DFT results

| Crystal | Symmetry | Method | Result | expt. |
|---|---|---|---|---|
| ZrTa5C2 | No. 123 | DFT-r2SCAN | mass per unit volume 13.51 g/cm3; decomposition energy (negative if stable) 174 meV per atom; cohesive energy per atom 7.95 eV atom⁻¹; N(EF) 0.55 per eV per atom | - |
| BiGaO3 | No. 29 | r²SCAN+U+rVV10 | mass per unit volume 7.96 g/cm3 | - |
| LaF | No. 139 | DFT-r2SCAN | mass per unit volume 6.23 g/cm3; decomposition energy (negative if stable) 208 meV per atom; cohesive energy per atom 5.20 eV atom⁻¹; N(EF) 0.24 per eV per atom | - |
| W3B | R-3c | DFT-r2SCAN | mass per unit volume 16.87 g/cm3; decomposition energy (negative if stable) 312 meV per atom; cohesive energy per atom 7.41 eV atom⁻¹; N(EF) 0.60 per eV per atom | - |
| Y5Si2 | No. 1 | DFT-r2SCAN | mass per unit volume 4.38 g/cm3; decomposition energy (negative if stable) 59 meV per atom; cohesive energy per atom 4.82 eV atom⁻¹; N(EF) 0.57 per eV per atom | - |
| RaI2 | No. 225 | DFT-r2SCAN | mass per unit volume 5.19 g/cm3; decomposition energy (negative if stable) 8 meV per atom; cohesive energy per atom 3.38 eV atom⁻¹ | RaI2 (BaI2 type, orthorhombic, Pnma): density = 5.83 g/cm³ (X-ray diffraction) |
| As | R-3m | r²SCAN+rVV10 | mass per unit volume 5.24 g/cm3; decomposition energy (negative if stable) 7 meV per atom; cohesive energy per atom 3.05 eV atom⁻¹; N(EF) 0.12 per eV per atom | As (gray, R-3m): density = 5.78 g/cm³ (298 K) |
| Cr3Fe3Ge2C | No. 38 | DFT-r2SCAN | mass per unit volume 7.44 g/cm3; cohesive energy per atom 4.29 eV atom⁻¹; N(EF) 0.606 per eV per atom | - |
| MgZr2SnO6 | Pc | r²SCAN+rVV10 | mass per unit volume 5.68 g/cm3; decomposition energy (negative if stable) 70 meV per atom; cohesive energy per atom 6.54 eV atom⁻¹ | - |
| PtSc2S4 | No. 2 | r²SCAN+rVV10 | mass per unit volume 4.85 g/cm3; decomposition energy (negative if stable) 68 meV per atom; cohesive energy per atom 5.50 eV atom⁻¹ | - |
| eta-Ti4Cu2O | - | DFT-r2SCAN | mass per unit volume 6.02 g/cm3; decomposition energy (negative if stable) -37 meV per atom; cohesive energy per atom 5.17 eV atom⁻¹; N(EF) 0.57 per eV per atom | - |
| AgSbTe | No. 164 | r²SCAN+rVV10 | mass per unit volume 7.08 g/cm3; decomposition energy (negative if stable) 37 meV per atom; cohesive energy per atom 2.86 eV atom⁻¹; N(EF) 0.03 per eV per atom | - |